First-principles data

- Sr2ZnP2 in Cmc21, no. 36: r2SCAN+rVV10 P_sp 12.3 μC/cm2, upper bound on the polarization switching barrier 65.8 meV/atom, upper limit on the depth of the polar energy well 65.8 meV/atom, ideal polarisation reversal field (upper limit) 43.3 MV/cm, energy of the nonpolar reference structure relative to the polar phase 65.8 meV/atom
- Zn2MnTaO6 in P1, no. 1: r2SCAN+U P_sp 55.0 μC/cm2, upper bound on the polarization switching barrier 8.1 meV/atom
- Zn2VN3 in Cmc21, no. 36: r2SCAN P_sp 123 μC/cm2, upper bound on the polarization switching barrier 147 meV/atom, upper limit on the depth of the polar energy well 147 meV/atom, ideal polarisation reversal field (upper limit) 29.2 MV/cm, energy of the nonpolar reference structure relative to the polar phase 147 meV/atom
- NdOsO4 in Pna21, no. 33: r2SCAN (remark: 4f levels left out) P_sp 7.1 μC/cm2, upper bound on the polarization switching barrier 28.0 meV/atom, upper limit on the depth of the polar energy well 28.0 meV/atom, ideal polarisation reversal field (upper limit) 79.9 MV/cm, energy of the nonpolar reference structure relative to the polar phase 28.0 meV/atom
- Gd4Al4O11 in Pm, no. 6: r2SCAN P_sp 0.4 μC/cm2, upper bound on the polarization switching barrier 35.9 meV/atom, upper limit on the depth of the polar energy well 35.9 meV/atom, energy of the nonpolar reference structure relative to the polar phase 35.9 meV/atom
- Bi2FeGaO6 in Cm, no. 8: r2SCAN+U P_sp 155 μC/cm2, upper bound on the polarization switching barrier 204 meV/atom, upper limit on the depth of the polar energy well 204 meV/atom, ideal polarisation reversal field (upper limit) 31.2 MV/cm, energy of the nonpolar reference structure relative to the polar phase 204 meV/atom
- Sr2LaCu2GaO7 in Ima2: r2SCAN P_sp 23.4 μC/cm2, upper bound on the polarization switching barrier 45.8 meV/atom, upper limit on the depth of the polar energy well 45.8 meV/atom, ideal polarisation reversal field (upper limit) 36.3 MV/cm, energy of the nonpolar reference structure relative to the polar phase 45.8 meV/atom
- zinc telluride: r2SCAN+rVV10 P_sp 0.0 μC/cm2
- Mg2VN3 in Cmc21, no. 36: r2SCAN P_sp 99.9 μC/cm2, upper bound on the polarization switching barrier 36.1 meV/atom, upper limit on the depth of the polar energy well 36.1 meV/atom, ideal polarisation reversal field (upper limit) 13.6 MV/cm, energy of the nonpolar reference structure relative to the polar phase 36.1 meV/atom
- ScP3O9 in Cc: r2SCAN P_sp 1.2 μC/cm2, upper bound on the polarization switching barrier 5.6 meV/atom, upper limit on the depth of the polar energy well 5.6 meV/atom, ideal polarisation reversal field (upper limit) 89.7 MV/cm, energy of the nonpolar reference structure relative to the polar phase 5.6 meV/atom
- TlPbPSe4 in Pna21, no. 33: r2SCAN+rVV10 P_sp 10.3 μC/cm2, upper bound on the polarization switching barrier 3.3 meV/atom, upper limit on the depth of the polar energy well 3.3 meV/atom, ideal polarisation reversal field (upper limit) 2.8 MV/cm, energy of the nonpolar reference structure relative to the polar phase 3.3 meV/atom
- SnI2O6F2 in P21, no. 4: r2SCAN+rVV10 P_sp 2.8 μC/cm2, upper bound on the polarization switching barrier 4.6 meV/atom, upper limit on the depth of the polar energy well 4.6 meV/atom, ideal polarisation reversal field (upper limit) 27.9 MV/cm, energy of the nonpolar reference structure relative to the polar phase 4.6 meV/atom
- lithium metatantalate in P4mm, no. 99: r2SCAN P_sp 27.7 μC/cm2, upper bound on the polarization switching barrier 34.2 meV/atom, upper limit on the depth of the polar energy well 34.2 meV/atom, ideal polarisation reversal field (upper limit) 27.0 MV/cm, energy of the nonpolar reference structure relative to the polar phase 34.2 meV/atom [measured: LiTaO3 (phase not stated): spontaneous polarisation = 50 μC/cm² (single crystal, congruent-grown)]
- CoMo2S4 in C2/c: r2SCAN P_sp 0.0 μC/cm2
- TlSbSe2 in P21/m, no. 11: r2SCAN+rVV10 P_sp 0.0 μC/cm2
- Bi2AlCrO6 in R3, no. 146: r2SCAN+U P_sp 85.6 μC/cm2, upper bound on the polarization switching barrier 32.4 meV/atom, upper limit on the depth of the polar energy well 16.5 meV/atom, ideal polarisation reversal field (upper limit) 16.3 MV/cm, energy of the nonpolar reference structure relative to the polar phase 16.5 meV/atom
- GaAl3N4 in Pmn21, no. 31: r2SCAN P_sp 135 μC/cm2, upper bound on the polarization switching barrier 169 meV/atom, upper limit on the depth of the polar energy well 169 meV/atom, ideal polarisation reversal field (upper limit) 41.4 MV/cm, energy of the nonpolar reference structure relative to the polar phase 169 meV/atom
- Li5BiO5 in C2/m: r2SCAN P_sp 0.0 μC/cm2
- vanadium(III) metaphosphate in Cc, no. 9: r2SCAN+U P_sp 0.5 μC/cm2, upper bound on the polarization switching barrier 2.6 meV/atom
- SrCa(O2)2 in C2, no. 5: r2SCAN P_sp 1.4 μC/cm2, upper bound on the polarization switching barrier 36.4 meV/atom, upper limit on the depth of the polar energy well 34.7 meV/atom, ideal polarisation reversal field (upper limit) 1171 MV/cm, energy of the nonpolar reference structure relative to the polar phase 34.7 meV/atom
- molybdic oxide in Pc, no. 7: r2SCAN P_sp 96.5 μC/cm2, upper bound on the polarization switching barrier 74.4 meV/atom, upper limit on the depth of the polar energy well -14.7 meV/atom, ideal polarisation reversal field (upper limit) 36.2 MV/cm, energy of the nonpolar reference structure relative to the polar phase -10.4 meV/atom
- Mg3Fe2O7 in Cmc21, no. 36: r2SCAN+U P_sp 60.5 μC/cm2, upper bound on the polarization switching barrier 84.1 meV/atom
- CaSnN2 in Pna21, no. 33: r2SCAN P_sp 87.2 μC/cm2, upper bound on the polarization switching barrier 43.5 meV/atom, upper limit on the depth of the polar energy well 43.5 meV/atom, ideal polarisation reversal field (upper limit) 17.2 MV/cm, energy of the nonpolar reference structure relative to the polar phase 43.5 meV/atom
- InAlN2 in Pna21, no. 33: r2SCAN P_sp 121 μC/cm2, upper bound on the polarization switching barrier 222 meV/atom, upper limit on the depth of the polar energy well 222 meV/atom, ideal polarisation reversal field (upper limit) 40.3 MV/cm, energy of the nonpolar reference structure relative to the polar phase 222 meV/atom